## clean Si(001)-2×1 with a single As atom at the nearest non-bonded equivalent surface site, reaction SiH3CH3(g) → SiH2CH3* + H* (dissociative adsorption) at the two atoms of one dimer (bare Si and bare Si), 2.36 nm² supercell
transition-state theory on rev-vdW-DF2//r2SCAN+rVV10 results
remark: r2SCAN+rVV10 missed its lab check on barriers
log10 of the rate of crossing the barrier in s⁻¹ (from the gas at 1 Torr, per free site, 400 °C): 2.4
log10 of the rate of crossing the barrier in s⁻¹ (from the gas at 1 Torr, per free site, 600 °C): 2.3
log10 of the rate of crossing the barrier in s⁻¹ (from the gas at 1 Torr, per free site, 800 °C): 2.3
log10 of the rate of crossing the barrier in s⁻¹ (from the gas at 1 Torr, per free site, 1000 °C): 2.3
log10 of the rate constant of crossing the barrier in s⁻¹ (from the adsorbed state, 400 °C): 9.8
log10 of the rate constant of crossing the barrier in s⁻¹ (from the adsorbed state, 600 °C): 10.3

## single C atom adsorbed on a suspended 2H-WS2 monolayer
HSE06 results
most stable charge with Fermi level in mid gap: 0.00 e
highest stable charge: 1 e
lowest stable charge: 0.00 e

## gas-phase dissociation RhCp(C2H4)(CO)⁺ → RhCp(CO) + C2H4⁺
ωB97M-V//ωB97X-D3(BJ) results
remark: not checked against measurements; a ground state's spin is unsure
dissociation energy at 0 K: 5.09 eV

## In-Ga-Zn oxide (amorphous, 1:3:6 metal atomic ratio), O atom (neighbours Zn at 1.97 Å (which has 4 O), Zn at 2.00 Å (4 O), In at 2.03 Å (5 O); 2.81 Å from the defect) at an O vacancy (charge 0; the missing O was bonded to 1 In, 2 Ga and 1 Zn; nearest metals Ga at 1.6 Å, Ga at 1.7 Å, Zn at 1.8 Å, In at 2.8 Å and Ga at 3.2 Å)
r²SCAN results
remark: such values missed their lab check; a learned potential made the glass
quadrupole coupling C_Q of ¹⁷O: 5.40 MHz
field-gradient asymmetry η: 0.28

## pair of neutral K and Cr atoms in vacuum, lowest state found, referenced to the free atoms
scalar-relativistic LDA results
remark: not checked against measurements
interaction energy (0.2 Å apart): 8721.8 eV
interaction energy (0.25 Å apart): 5481.7 eV
interaction energy (0.3 Å apart): 3590.3 eV
interaction energy (0.35 Å apart): 2429.2 eV
interaction energy (0.4 Å apart): 1689.8 eV
interaction energy (0.45 Å apart): 1214.3 eV

## TS2 for cleavage of the In–O bond of the In2O3 model cluster In(OH)F(H2O)-OIn(OH)2(H2O) by HCl in water, 3 further explicit waters, etchant at 1 mol/L, its parts already together, a path on which the metal first binds the new group; at this point: In-O breaks
ωB97M-V/SMD//B3LYP-D4 results
In-O Wiberg bond order (bond to the leaving group): 0.08
intrinsic atomic orbital charge on the central In: 1.50 e
intrinsic atomic orbital charge on the leaving O: -0.92 e

## freestanding (010)-oriented monoclinic Hf0.5Zr0.5O2 (P21/c) thin film with a thickness of 6 cation layers, alternating Hf and Zr planes, 1 H2O adsorbed per 27 Å² cell on each surface
r2SCAN+rVV10 results
remark: not checked against measurements; sensitive to the arrangement of H
magnitude of the difference between its faces' vacuum levels: 0.23 eV
change in ionisation energy from the bare film (from the bulk band edge, mean of both faces): -1.18 eV

## amorphous form of In2O3, O atom (neighbours In at 2.12 Å (which has 6 O), In at 2.12 Å (6 O), In at 2.13 Å (6 O)), defect-free, melt-quenched sample 4, broadened by 1 eV, energy scale aligned to the experimental peak of ZnO
LAK with a full core hole on r2SCAN geometries results
remark: not checked against measurements; a learned potential made the glass
peak cross-section of the O K-edge absorption (1st of 3 peaks): 1.08 Mb
peak cross-section of the O K-edge absorption (2nd of 3 peaks): 0.67 Mb
peak cross-section of the O K-edge absorption (3rd of 3 peaks): 0.65 Mb

## an O vacancy near the interface of Al2O3 on cation-terminated In0.5Ga0.5As(001), 0.0 Å into the amorphous Al2O3 from interface 2, the lower cation-terminated (001) face of In0.5Ga0.5As against Al2O3, at a site bonded to 1 Al + 1 Ga + 1 In, Fermi level at the VBM of In0.5Ga0.5As, against O2 molecules
HSE06 results
remark: one site in one model; not converged with the cell's size; not checked against measurements
formation energy (charge 0): 3.09 eV

## abstraction TiCl4(g) + SiCl3(g) → TiCl3(g) + SiCl4(g)
ωB97X-D3(BJ) results
activation entropy at 298 K and 1 bar (from separated reactants, doublet path): -172.1 J/(mol K)
zero-point contribution to the activation enthalpy (from separated reactants, doublet path): 2.5 kJ/mol

## O_i in amorphous InGaZnO4, local structure when q = 0: peroxide unit, one O bound to Ga/Ga at 1.91/2.08 Å, the other to Zn/In at 2.00/2.17 Å
DD-PBE0 results
remark: a learned potential made the glass; not checked against measurements, and a related check on crystals missed; a single hole may be bound too weakly; one site in one model; includes a lasting rearrangement of the glass; a lower form of another sort isn't counted
effective correlation energy U: -1.09 eV

## Cu (111), bare, reaction Ta(NMe2)5 → C10H29N5Ta* + H* (by C-H scission; Ta(NMe2)5 = pentakis(dimethylamido)tantalum), surface cell area 0.88 nm²
rev-vdW-DF2//r2SCAN+rVV10 results
remark: r2SCAN+rVV10 missed its lab check on barriers; crowded by its periodic images
activation barrier (from the adsorbed state): 0.69 eV
transition-state energy (relative to the separated reactants): -0.34 eV

## W (110), bare, reaction HfCp(OMe)3 → C8H13HfO3* + H* (by C-H scission; HfCp(OMe)3 = (cyclopentadienyl)trimethoxohafnium) at a full inhibitor layer of bis(dimethylamino)dimethylsilane (bound by SiMe2(NMe2)2 → SiC4H12N* + C2H6N*; 1.3 per nm²), lateral cell area 1.48 nm², under 10 Pa of gas
transition-state theory on r2SCAN+rVV10 results
remark: not checked against measurements; assumes that the H is carried off; with estimated vibrations
log10 of the net rate per site in s⁻¹, ignoring competing reactions (150 °C): -13.8
log10 of the net rate per site in s⁻¹, ignoring competing reactions (250 °C): -12.6
log10 of the net rate per site in s⁻¹, ignoring competing reactions (350 °C): -11.7

## amorphous Ga-Zn oxide (Ga:Zn = 5:1), O atom (bonded to 4 Ga; 3.13 Å from the defect) at an O vacancy holding one H (charge -1; as H on metal; the missing O was bonded to 3 Ga; nearest metals Ga at 1.3 Å, Ga at 2.0 Å, Ga at 2.4 Å, Ga at 3.0 Å and Ga at 3.5 Å)
r²SCAN results
remark: such values missed their lab check; a learned potential made the glass; metals trap two of the electrons, and in HSE06 such forms are almost never as stable as charge +1
quadrupole coupling C_Q of ¹⁷O: 2.36 MHz
field-gradient asymmetry η: 0.22

## zinc-blende BP (F-43m), Cr on B's site, neutral, 3 unpaired electrons, 1e20 defects/cm³
HSE06 (partly with r2SCAN force constants) + T-matrix and Boltzmann transport results
remark: the same calculation in r2SCAN missed its lab check; leaves out scattering by the defect's spin or reorientation; rough, as its electronic state depends on the k-points; rough, as an atom is too loosely held to be harmonic
lattice thermal conductivity at 300 K (with only the defect's mass change): 233 W/(m K)
lattice thermal conductivity at 300 K (with only the defect's force-constant change): 89.9 W/(m K)

## gas-phase dissociation SnCl2(NH3)⁻ (in loosely held pieces) → SnCl(NH3)⁻ (as loosely held pieces) + Cl
ωB97M-V//ωB97X-D3(BJ) results
remark: not checked against measurements
dissociation energy at 0 K: 4.24 eV

## gaseous SnCl(OEt), name: chloro(ethoxo)tin
ωB97X-D3(BJ) results
zero-point energy: 1.949 eV

## rutile-structured TiO2, (100) film strained 25% of the way to the lattice of WO2, space group Pnnm
HSE06 on r2SCAN+rVV10 geometries results
remark: not checked against measurements
calculated band gap: 3.45 eV

## gas-phase dissociative ionization e⁻ + Mo(EtCp)H2 → MoH2⁺ (rearranged) + EtCp + 2 e⁻
PBE0-D3(BJ)//ωB97X-D3(BJ) results
remark: not checked against measurements
thermochemical threshold energy at 0 K: 10.47 eV

## splitting of YCl(g) into atomic yttrium and atomic chlorine
r2SCAN-D4//ωB97X-D3(BJ) results
remark: not checked against measurements; an atom's spin-orbit lowering may be too small
bond dissociation energy at 0 K: 4.99 eV

## isolated Ti adatom on the bare TiN(100) surface
transition-state theory on r2SCAN+rVV10 results
remark: this method missed its lab check on barriers; the program warned about an electronic state
rate per path of hopping in the easiest direction (25 °C): 700000 s⁻¹
rate per path of hopping in the easiest direction (100 °C): 1.4e+07 s⁻¹
rate per path of hopping in the easiest direction (250 °C): 4.2e+08 s⁻¹
rate per path of hopping in the easiest direction (400 °C): 2.8e+09 s⁻¹

## clean monoclinic WO3(001), ordered monolayer of the sulfonic acid C6H6O3S (R-SO3H → RSO3* + H*, R = phenyl, H* on a surface anion)
rev-vdW-DF2 results
remark: not checked against measurements; a small difference, which magnifies errors; at one density or more, protons moved, so the layer isn't quite the equation's product
reaction energy per added molecule (on going from 1.84 to 3.69 per nm², negative if favourable): -1.6 eV

## hydroxylated α-cristobalite SiO2(101) (single silanols, 4.9 OH/nm²), band of the skeletal bend at N bonded to two C and Hf (mixed with the Hf-N stretch of N bonded to two C and Hf; rock of CH3 bonded to N; one mode per cell) at the reacting site before the step O-Hf(C5H5)(NMe2)2* → O-HfH(C5H5)(NMe2)* + MeN=CH2 (earlier: HfCp(NMe2)3 binds at O-H and loses NMe2 as HNMe2), 1.6 nm² surface cell
PBEsol results
remark: such values missed their lab check in r2SCAN+rVV10
harmonic wavenumber: 462 cm-1

## interstitial H in amorphous In-Ga-Zn-O with an In:Ga:Zn atomic ratio of 2:1:3, realization no. 6 of the 162-atom cell
r2SCAN + transition-state theory results
remark: a learned potential made the glass; not checked against measurements
ratio of the proton's diffusivity to the deuteron's (at 100 °C): 1.9
ratio of the proton's diffusivity to the deuteron's (at 200 °C): 1.8
ratio of the proton's diffusivity to the deuteron's (at 300 °C): 1.8
ratio of the proton's diffusivity to the deuteron's (at 400 °C): 1.7